First-principles data

BaIr2Cu (10-11) surface (#160), terminated by a half-occupied layer of Cu, with Ir beneath and, on the other side, terminated by a half-occupied layer of Cu, with Ba beneath | r2SCAN meta-GGA | average surface energy 1.54 J m-2 | mean direction-averaged surface stress (tensile positive) 1.1 N/m
AgZn2AlTe4 (I-42m), (101) surface, ending in half a plane of Ag over Te, from the bulk band edges | HSE06 hybrid DFT | electron affinity 3.49 eV
InZn2AgS4 (#121), substitutional Tm impurity at the Ag site | r²SCAN with HSE06 band edges (remark: further charges may be stable; 4f levels left out) | ε(2+/0) − Ev 1.94 eV | Ec − ε(2+/0) 0.24 eV
C4H3KN2O4 (001) surface (#15), O-terminated, with K beneath | r²SCAN+rVV10 | E_surf 0.24 J m-2
Y2As4O9 (010) surface (#2), YO-terminated, with AsO beneath, from the bulk band edges | r2SCAN meta-GGA | electron affinity 2.34 eV
Al2BiSb (#122), O_Sb defect, in the growth that favours it most | r²SCAN+rVV10 with HSE06 band edges | defect formation enthalpy with the Fermi energy at midgap 3.13 eV
Li2CaGeO4 (#121), Li_Ca defect, in the growth that favours it most | r²SCAN with HSE06 band edges (remark: further charges may be stable) | E_form at the VBM (q = +1) 2.06 eV | E_form at the VBM (q = 0) 2.04 eV | E_form at the VBM (q = -1) 3.43 eV
La3AlO6 (#36), Al_La defect, site 8b at 0.19 0.39 0.04 | r²SCAN with HSE06 band edges | ε(2+/0) − Ev 1.34 eV | Ec − ε(2+/0) 4.46 eV | ε(0/-) − Ev 4.76 eV | Ec − ε(0/-) 1.04 eV | ε(-/2-) − Ev 4.92 eV | Ec − ε(-/2-) 0.88 eV
diamond cubic Si (#227), C_Si-C_Si complex | HSE06 hybrid DFT | E_bind (energy released on pairing) for Fermi level at the valence band maximum -1.51 eV | E_bind (energy released on pairing) for Fermi level in the middle of the gap -1.48 eV | E_bind (energy released on pairing) for Fermi level at the conduction band minimum -0.71 eV | E_bind (energy released on pairing) for neutral pair from neutral constituents -1.51 eV
ordered PbZr0.5Ti0.5O3 (#99), Co_Zr defect, in the growth that favours it most | r²SCAN with HSE06 band edges (remark: further charges may be stable) | E_form at the VBM (q = -3) 7.01 eV
CdInPS (R3m), P vacancy, in the growth that favours it most | r²SCAN+rVV10 with HSE06 band edges (remark: further charges may be stable) | E_form at the VBM (q = +3) 0.76 eV | E_form at the VBM (q = +2) 1.22 eV | E_form at the VBM (q = +1) 1.15 eV | E_form at the VBM (q = 0) 2.18 eV | E_form at the VBM (q = -1) 3.40 eV
Y3Mn2Sb3O14 (10-14) surface (#166), terminated by a half-occupied layer of O, with 2 O and YMn2Sb beneath, from the bulk band edges | HSE06 hybrid DFT | electron affinity 3.04 eV